According to an optimally tuned hybrid (PBE-based), strontium silver tin sulfide (SrAg2SnS4) (I222, no. 23) has a tuned short-range exact-exchange admixture of 27.7 % and a spread of the Wannier function used for tuning of 2.17 Å².

According to an independent-particle absorption spectrum (r2SCAN, shifted to HSE06's gap), CsFeSiO4 (Pna21) (gap: HSE06, wavelength: 589, thickness: 500) has a computed blueshift of the optical absorption onset from the electronic band gap of 0.04 eV, a real part of the complex refractive index at 589 nm of 1.70 and a birefringence value (Δn) at λ = 589 nm of 0.013.

At the r2SCAN+rVV10 level, intermetallic CaHfPt (P4/nmm, no. 129) shows a modulus of rigidity of 29 GPa and a Young's modulus of 76 GPa.

At the DFT (r2SCAN) level, zirconium tantalum telluride (Zr2TaTe6) (C2/m, no. 12) shows a hyperbolic window width ΔE of 0.00 eV, a chroma in the L*a*b* color space of 8, a CIE 1976 lightness (L*) of 63, a CIELAB red–green component of 7, a CIELAB yellow-blue coordinate b* of 4 and a smallest principal value of ħω_p of 1.33 eV.

According to Boltzmann equation in r2SCAN, barium bismuth oxide (Ba4Bi2O) (I4mm, no. 107) has a wave-like tunneling fraction of the lattice thermal conductivity at 300 K calculated with r2SCAN of 8.52 %, a highest-to-lowest directional ratio of lattice thermal conductivity κ_l at 300 K obtained by solving the BTE with r2SCAN force constants of 2.08, a smallest eigenvalue of the κ_L tensor at 300 K (r2SCAN-BTE) of 0.71 W m-1 K-1, a mean fractional phonon linewidth ⟨Γ/ω⟩ at T = 300 K from r²SCAN of 3.7 % and an orientation-averaged phonon thermal conductivity at 300 K from r²SCAN Boltzmann transport calculations of 1.22 W m-1 K-1.

At the DFT (r2SCAN) level, the (332) face of zirconium copper phosphide (Zr4CuP) (P4/mcc, no. 124) shows a surface formation energy of 1.8 J m⁻².

According to DFT (r2SCAN), the (001) face of InAsTe3 (P21/m, no. 11) has a surface formation energy of 0.0 J m⁻².

According to r2SCAN+rVV10, copper indium tin selenide (CuInSnSe4) (I-4, no. 82) has a static ε_r of 12.